LaPd4Zn8 (C2/m), Cd(Zn) defect (14-fold site), 1/16 substitution; HSE12s; electronic density of states near the Fermi level (within about 0.4 eV): 0.399 states/eV per atom
Ba2CaBiO6 (R-3), (11-20) face, 12.3-Å-thick slab; DFT-PBEsol; surface energy σ: 0.85 J/m²
MgZr2Pt (P4mm), (110) face, 7.0-Å-thick slab; DFT-r2SCAN; average nearest-neighbor distance: 2.801 Å; film thickness t from the outermost nuclear positions: 4.947 Å; minimum atomic pair distance r_min: 2.665 Å
rhombohedral barium bismuthate (R-3), Mg(Bi) defect (site 1 of 2), x_Mg = 12.5%; r2SCAN+SOC; theoretical HOMO-LUMO gap: 0.000 eV